DFT results

We ran r2SCAN+rVV10 on the reaction CH3* + H* → CH4(g) (recombinative desorption) at neighbouring atoms of two dimers in one row (Si-CH3 and Si-H) on (001)-(2×1) surface of Si, clean away from the reaction site (2.36 nm² slab cell) (remark: this method missed its lab check on barriers) and found that its activation barrier is 2.88 eV and its reverse barrier (from the adsorbed products) is 1.27 eV.

We ran r2SCAN+rVV10 on the reaction O-InMe2* + NH3 → O-InMe(NH2)* + CH4 (co-reactant's ligand exchange; following O-H* + InMe3 → O-InMe2* + CH4; the grafted In is bonded to one O and one OH of the surface) on hydroxylated α-cristobalite SiO$_{2}$(101) with 4.9 single silanols per nm² (1.63 nm² slab cell) (remark: this method missed its lab check on barriers) and found that its activation barrier (from the adsorbed state) is 1.04 eV, its transition-state energy (relative to the separated reactants) is 0.20 eV and its reverse barrier (from the adsorbed products) is 1.01 eV.